Calculated properties

Within r²SCAN, LaMg₉Zn₂ [I4₁/amd, tetragonal] is found to have a free-carrier plasma frequency of 2.98 eV, an rms electron group velocity at EF of 4.43 ×10⁵ m/s, a bulk resistivity × electron mean free path of 27.1 ×10⁻¹⁶ Ω m², a smallest principal plasma frequency of 2.79 eV, a maximum plasma frequency of 3.32 eV and a product of resistivity and electron mean free path along the most favourable axis of 23.6 ×10⁻¹⁶ Ω m².

Within r²SCAN, In₆Mg₅Zn [Immm, orthorhombic] is found to have a free-carrier plasma frequency of 8.26 eV, an rms electron group velocity at EF of 12.7 ×10⁵ m/s, a bulk resistivity × electron mean free path of 9.59 ×10⁻¹⁶ Ω m², a smallest principal plasma frequency of 7.65 eV, a maximum plasma frequency of 8.58 eV and a product of resistivity and electron mean free path along the most favourable axis of 8.97 ×10⁻¹⁶ Ω m².

Y8CSe4S3 [R-3m] was studied in r²SCAN, where its free-carrier plasma frequency equals 2.93 eV, its rms electron group velocity at EF equals 4.83 ×10⁵ m/s, its bulk resistivity × electron mean free path equals 30.2 ×10⁻¹⁶ Ω m², its smallest principal plasma frequency equals 2.54 eV, its maximum plasma frequency equals 3.10 eV and its product of resistivity and electron mean free path along the most favourable axis equals 27.4 ×10⁻¹⁶ Ω m².

Ga₃La₃Pd₂ [P-62m, hexagonal] was studied in r²SCAN, where its free-carrier plasma frequency equals 3.69 eV, its rms electron group velocity at EF equals 4.05 ×10⁵ m/s, its bulk resistivity × electron mean free path equals 15.2 ×10⁻¹⁶ Ω m², its smallest principal plasma frequency equals 2.90 eV, its maximum plasma frequency equals 4.90 eV and its product of resistivity and electron mean free path along the most favourable axis equals 8.55 ×10⁻¹⁶ Ω m².

ordered NiGa₀.₂₅Al₀.₇₅ [R3, rhombohedral] was studied in r²SCAN, where its free-carrier plasma frequency equals 2.87 eV, its rms electron group velocity at EF equals 3.60 ×10⁵ m/s, its bulk resistivity × electron mean free path equals 22.7 ×10⁻¹⁶ Ω m², its smallest principal plasma frequency equals 2.85 eV, its maximum plasma frequency equals 2.92 eV and its product of resistivity and electron mean free path along the most favourable axis equals 21.9 ×10⁻¹⁶ Ω m².

PtY₂ [Pnma, orthorhombic] was studied in r²SCAN, where its free-carrier plasma frequency equals 2.45 eV, its rms electron group velocity at EF equals 2.50 ×10⁵ m/s, its bulk resistivity × electron mean free path equals 22.0 ×10⁻¹⁶ Ω m², its smallest principal plasma frequency equals 1.77 eV, its maximum plasma frequency equals 2.98 eV and its product of resistivity and electron mean free path along the most favourable axis equals 15.0 ×10⁻¹⁶ Ω m².

Within r²SCAN, Ag₃AuSr [Cmcm, orthorhombic] is found to have a free-carrier plasma frequency of 4.88 eV, an rms electron group velocity at EF of 7.25 ×10⁵ m/s, a bulk resistivity × electron mean free path of 16.5 ×10⁻¹⁶ Ω m², a smallest principal plasma frequency of 4.68 eV, a maximum plasma frequency of 5.24 eV and a product of resistivity and electron mean free path along the most favourable axis of 13.6 ×10⁻¹⁶ Ω m².

Within r²SCAN+rVV10, Ag₃MgSb₄Sr₂ [P-4m2, tetragonal] is found to have a free-carrier plasma frequency of 4.32 eV, an rms electron group velocity at EF of 12.4 ×10⁵ m/s, a bulk resistivity × electron mean free path of 36.5 ×10⁻¹⁶ Ω m², a smallest principal plasma frequency of 0.38 eV, a maximum plasma frequency of 5.28 eV and a product of resistivity and electron mean free path along the most favourable axis of 24.6 ×10⁻¹⁶ Ω m².

Within r²SCAN, InO₆Sr₂Zr [P2₁/c, monoclinic] is found to have a free-carrier plasma frequency of 1.20 eV, an rms electron group velocity at EF of 1.06 ×10⁵ m/s, a bulk resistivity × electron mean free path of 40.2 ×10⁻¹⁶ Ω m², a smallest principal plasma frequency of 1.16 eV, a maximum plasma frequency of 1.24 eV and a product of resistivity and electron mean free path along the most favourable axis of 39.5 ×10⁻¹⁶ Ω m².

NiTaV [Amm2, orthorhombic] was studied in r²SCAN, where its free-carrier plasma frequency equals 2.01 eV, its rms electron group velocity at EF equals 1.64 ×10⁵ m/s, its bulk resistivity × electron mean free path equals 21.2 ×10⁻¹⁶ Ω m², its smallest principal plasma frequency equals 1.73 eV, its maximum plasma frequency equals 2.33 eV and its product of resistivity and electron mean free path along the most favourable axis equals 17.0 ×10⁻¹⁶ Ω m².

AlGa₃NiY [Cmcm, orthorhombic] was studied in r²SCAN, where its free-carrier plasma frequency equals 4.68 eV, its rms electron group velocity at EF equals 6.84 ×10⁵ m/s, its bulk resistivity × electron mean free path equals 16.4 ×10⁻¹⁶ Ω m², its smallest principal plasma frequency equals 3.27 eV, its maximum plasma frequency equals 5.25 eV and its product of resistivity and electron mean free path along the most favourable axis equals 13.3 ×10⁻¹⁶ Ω m².

GeNiSn [F-43m, cubic] was studied in r²SCAN, where its free-carrier plasma frequency equals 6.25 eV, its rms electron group velocity at EF equals 8.61 ×10⁵ m/s and its bulk resistivity × electron mean free path equals 11.4 ×10⁻¹⁶ Ω m².

SYZr [P4/nmm, tetragonal] was studied in r²SCAN, where its free-carrier plasma frequency equals 2.24 eV, its rms electron group velocity at EF equals 3.33 ×10⁵ m/s, its bulk resistivity × electron mean free path equals 35.3 ×10⁻¹⁶ Ω m², its smallest principal plasma frequency equals 2.16 eV, its maximum plasma frequency equals 2.39 eV and its product of resistivity and electron mean free path along the most favourable axis equals 32.8 ×10⁻¹⁶ Ω m².

Within r²SCAN, Ta8VGa2 [C2/m] is found to have a free-carrier plasma frequency of 2.79 eV, an rms electron group velocity at EF of 2.42 ×10⁵ m/s, a bulk resistivity × electron mean free path of 17.5 ×10⁻¹⁶ Ω m², a smallest principal plasma frequency of 2.56 eV, a maximum plasma frequency of 3.06 eV and a product of resistivity and electron mean free path along the most favourable axis of 14.6 ×10⁻¹⁶ Ω m².

Within r²SCAN, B₂ScW [P2/c, monoclinic] is found to have a free-carrier plasma frequency of 3.34 eV, an rms electron group velocity at EF of 3.94 ×10⁵ m/s, a bulk resistivity × electron mean free path of 18.9 ×10⁻¹⁶ Ω m², a smallest principal plasma frequency of 3.18 eV, a maximum plasma frequency of 3.43 eV and a product of resistivity and electron mean free path along the most favourable axis of 17.1 ×10⁻¹⁶ Ω m².

MnSc₂Si₂Ti [P-4m2, tetragonal] was studied in r²SCAN, where its free-carrier plasma frequency equals 2.48 eV, its rms electron group velocity at EF equals 2.79 ×10⁵ m/s, its bulk resistivity × electron mean free path equals 23.5 ×10⁻¹⁶ Ω m², its smallest principal plasma frequency equals 1.34 eV, its maximum plasma frequency equals 2.89 eV and its product of resistivity and electron mean free path along the most favourable axis equals 17.5 ×10⁻¹⁶ Ω m².

AgZnZr₄ [P4/mmm, tetragonal] was studied in r²SCAN, where its free-carrier plasma frequency equals 3.27 eV, its rms electron group velocity at EF equals 3.21 ×10⁵ m/s, its bulk resistivity × electron mean free path equals 16.1 ×10⁻¹⁶ Ω m², its smallest principal plasma frequency equals 2.79 eV, its maximum plasma frequency equals 3.48 eV and its product of resistivity and electron mean free path along the most favourable axis equals 14.3 ×10⁻¹⁶ Ω m².

Within r²SCAN, CNiZr₃ [Cmcm, orthorhombic] is found to have a free-carrier plasma frequency of 2.78 eV, an rms electron group velocity at EF of 2.91 ×10⁵ m/s, a bulk resistivity × electron mean free path of 19.9 ×10⁻¹⁶ Ω m², a smallest principal plasma frequency of 2.26 eV, a maximum plasma frequency of 3.31 eV and a product of resistivity and electron mean free path along the most favourable axis of 14.9 ×10⁻¹⁶ Ω m².

BiF₆Pd [Fm-3m, cubic] was studied in r²SCAN, where its free-carrier plasma frequency equals 1.92 eV, its rms electron group velocity at EF equals 3.54 ×10⁵ m/s, its bulk resistivity × electron mean free path equals 52.4 ×10⁻¹⁶ Ω m² and its spin polarization P of the electric current equals 100 %.

Within r²SCAN, AlPd₈V₂ [C2/m, monoclinic] is found to have a free-carrier plasma frequency of 2.19 eV, an rms electron group velocity at EF of 1.87 ×10⁵ m/s, a bulk resistivity × electron mean free path of 21.4 ×10⁻¹⁶ Ω m², a smallest principal plasma frequency of 2.03 eV, a maximum plasma frequency of 2.32 eV and a product of resistivity and electron mean free path along the most favourable axis of 18.6 ×10⁻¹⁶ Ω m².

AgCa₃Ga₂ [P4/mmm, tetragonal] was studied in r²SCAN, where its free-carrier plasma frequency equals 5.56 eV, its rms electron group velocity at EF equals 7.95 ×10⁵ m/s, its bulk resistivity × electron mean free path equals 13.3 ×10⁻¹⁶ Ω m², its smallest principal plasma frequency equals 4.99 eV, its maximum plasma frequency equals 5.83 eV and its product of resistivity and electron mean free path along the most favourable axis equals 11.9 ×10⁻¹⁶ Ω m².

Within r²SCAN, Ba₂GaPd₆Sn [C2/m, monoclinic] is found to have a free-carrier plasma frequency of 3.03 eV, an rms electron group velocity at EF of 4.67 ×10⁵ m/s, a bulk resistivity × electron mean free path of 27.6 ×10⁻¹⁶ Ω m², a smallest principal plasma frequency of 2.65 eV, a maximum plasma frequency of 3.31 eV and a product of resistivity and electron mean free path along the most favourable axis of 23.8 ×10⁻¹⁶ Ω m².

Within r²SCAN, BCaNi₂ [P6₂22, hexagonal] is found to have a free-carrier plasma frequency of 2.58 eV, an rms electron group velocity at EF of 2.60 ×10⁵ m/s, a bulk resistivity × electron mean free path of 20.3 ×10⁻¹⁶ Ω m², a smallest principal plasma frequency of 2.32 eV, a maximum plasma frequency of 3.04 eV and a product of resistivity and electron mean free path along the most favourable axis of 15.5 ×10⁻¹⁶ Ω m².

Ni₅Ti₇Zr [Imm2, orthorhombic] was studied in r²SCAN, where its free-carrier plasma frequency equals 1.90 eV, its rms electron group velocity at EF equals 1.32 ×10⁵ m/s, its bulk resistivity × electron mean free path equals 19.3 ×10⁻¹⁶ Ω m², its smallest principal plasma frequency equals 1.76 eV, its maximum plasma frequency equals 2.04 eV and its product of resistivity and electron mean free path along the most favourable axis equals 16.5 ×10⁻¹⁶ Ω m².